DFT results

The reaction O-H* + SiHCl3 → O-SiCl3* + H2 on amorphous Al2O3 surface bearing 7.2 OH groups per nm² (1.11 nm² of surface per supercell) was studied in rev-vdW-DF2//r²SCAN+rVV10 (remark: r2SCAN+rVV10 missed its lab check on barriers; a higher saddle may lie on the way; one patch of a glass that a learned potential made; other bonds change too; the slab has a lower form), where its ETS relative to the separated reactants equals -0.20 eV.